Computed values

| Formula | System | Method | Remark | Result |
|---|---|---|---|---|
| Pt(CH3)2(cod) adsorbed on Pt(111) | cod: 1,5-cyclooctadiene | RPBE//rev-vdW-DF2 | the same calculation in rev-vdW-DF2 missed its lab check | surface binding energy of the adsorbate, E$_b$ (negative if bound) 0.37 eV; energy of formation from Pt(s), CH$_4$(g) and H$_2$(g) 11.62 eV |
| Si(OEt)4 adsorbed on Si0.5Ge0.5(100), with OH on each dimer's Si and H on its Ge, on alternate sides of the row | molecular adsorption, coverage 0.82 nm⁻² | ωB97M-V//r2SCAN+rVV10 | not checked against measurements; one random arrangement of the alloy | adsorption energy, negative when adsorption is favourable -1.09 eV |
| NH3 adsorbed on Mo(321) precovered with 7.2 Br per nm² | 1.11 nm² cell | r2SCAN+rVV10//rev-vdW-DF2 | the same calculation in rev-vdW-DF2 missed its lab check on clean surfaces | surface binding energy of the adsorbate, E$_b$ (negative if bound) -1.21 eV; adsorption energy relative to that on the clean surface (positive = destabilized) 0.08 eV |
| Co(CO)$_3$(NO) on the Al-precovered (14.3 atoms nm⁻²), Al/Co-terminated CoAl(110) surface | slab area 0.91 × 10⁻¹⁴ cm² per cell | rev-vdW-DF2 | this method missed its lab check on clean surfaces; the surface itself rearranges; the layer rearranges into a lower form than its reference; an adsorbed state may be short-lived | surface binding energy of the adsorbate, E$_b$ (negative if bound) -2.87 eV; adsorption energy relative to that on the clean surface (positive = destabilized) -0.02 eV |
| C2H4 adsorbed on fluorinated anatase TiO2(101), with 5.2 terminal F and 5.2 bridging F per nm² | coverage 0.86 per nm², intact | RPBE-D3//r2SCAN+rVV10 | not checked against measurements | adsorption energy, negative when adsorption is favourable -0.23 eV |
| Sn(NMe2)4 adsorbed on hydroxylated wurtzite ZnO(0001), with 5.6 bridging OH per nm² | molecular adsorption, coverage 0.92 nm⁻² | RPBE-D3//r2SCAN+rVV10 | not checked against measurements; the slab has an unscreened polarization field; a bond of the surface opens | adsorption energy, negative when adsorption is favourable -2.76 eV |
| Si$_2$H$_6$ on GaN(0001) where each top Ga atom carries either NH$_2$ (three in four) or NH$_3$ (one in four) | molecular adsorption, coverage 0.95 nm⁻² | ωB97M-V//r2SCAN+rVV10 | not checked against measurements; the slab has an unscreened polarization field | adsorption energy, negative when adsorption is favourable -0.38 eV |
| atomic I adsorbed on Rh(111) precovered with 1.3 hfac per nm² | 1.57 nm² cell, hfac: hexafluoroacetylacetonate | RPBE//rev-vdW-DF2 | the same calculation in rev-vdW-DF2 missed its lab check on clean surfaces | surface binding energy of the adsorbate, E$_b$ (negative if bound) -2.64 eV |
| SiH2Cl2 adsorbed on diamond(111), with one H on each top C atom | coverage 1.14 per nm², intact | RPBE-D3//r2SCAN+rVV10 | not checked against measurements | adsorption energy, negative when adsorption is favourable -0.28 eV |
| SiMe3(OMe) adsorbed on bare monoclinic HfO2(-111) | molecular adsorption, coverage 0.76 nm⁻² | RPA@PBEsol//r2SCAN+rVV10 | not checked against measurements | adsorption energy, negative when adsorption is favourable -1.16 eV |
| Ir(EtCp)(CO)2 adsorbed on Ir(111) precovered with 5.6 NH per nm² | slab area 1.61 × 10⁻¹⁴ cm² per cell | optB88-vdW//rev-vdW-DF2 | the same calculation in rev-vdW-DF2 missed its lab check on clean surfaces; the layer rearranges into a higher form than its reference, and a lower one may exist; an adsorbate's ring lies on the surface, and has nearly left its metal; the layer has a lower arrangement that the search missed; the search may have missed a lower arrangement of the layer | surface binding energy of the adsorbate, E$_b$ (negative if bound) -2.63 eV; adsorption energy relative to that on the clean surface (positive = destabilized) 0.95 eV |
| CuCl/θ-CuAl$_2$(001) (Al termination, C$_2$H$_5$ precoverage 6.2 nm⁻²) | slab area 1.46 × 10⁻¹⁴ cm² per cell | optB88-vdW//rev-vdW-DF2 | the same calculation in rev-vdW-DF2 missed its lab check on clean surfaces; the surface itself rearranges; the layer has a lower arrangement that the search missed | surface binding energy of the adsorbate, E$_b$ (negative if bound) -2.50 eV |
| Si$_2$Cl$_6$ adsorbed on Co/Si-terminated CoSi(100) precovered with 1.9 (EtCp) per nm² | slab area 1.56 × 10⁻¹⁴ cm² per cell | rev-vdW-DF2 | this method missed its lab check on clean surfaces | surface binding energy of the adsorbate, E$_b$ (negative if bound) -1.45 eV |
| adsorbed N$_2$H$_4$ on rutile SnO$_2$(110) after fluorination to 4.7 terminal plus 4.7 bridging F per nm² | molecular adsorption, coverage 0.78 nm⁻² | ωB97M-V//r2SCAN+rVV10 | not checked against measurements; depends on the slab's thickness | adsorption energy, negative when adsorption is favourable -1.41 eV |
| trisilylamine adsorbed on Si(110), with one H on each top Si atom | coverage 0.80 per nm², intact | r2SCAN+rVV10 | not checked against measurements | adsorption energy, negative when adsorption is favourable -0.36 eV |
| EtOH adsorbed on GaAs(100)-(2×2), ending in As dimers with one H each | molecular adsorption, coverage 0.78 nm⁻² | HSE06-D3//r2SCAN+rVV10 | not checked against measurements | adsorption energy, negative when adsorption is favourable -0.49 eV |